compound  space group  case  method  remark  defect formation enthalpy ΔHf [eV]
zinc-blende GaSb  F-43m  neutral Ga vacancy, 32-atom cell, Ga-rich  SevenNet-0+D3(BJ) (machine-learned potential)  -  1.1
monoclinic ordered Ge1.5Si1.5N4  C2  neutral Ge vacancy (V_Ge) (site 2 of 2), 28-atom cell, from the pure elements  WC  doubtful: it includes the strain energy of another functional's geometry  8.0